Computed values

With DFT-r2SCAN, we obtain for Y2FeIr4B4 [Fmmm, orthorhombic] an electrons per atom (filled shells, Y 4d) of 2.0, a band centre from the Fermi level (filled shells, Y 4d) of -3.23 eV, an electrons per atom (filled shells, Fe 3d) of 6.9, a band centre from the Fermi level (filled shells, Fe 3d) of -1.61 eV, an electrons per atom (filled shells, Ir 5d) of 7.8 and a band centre from the Fermi level (filled shells, Ir 5d) of -3.88 eV.
With DFT-r2SCAN, we obtain for RbCdPdF6 [Imma, orthorhombic] a computed least direct gap of 1.37 eV.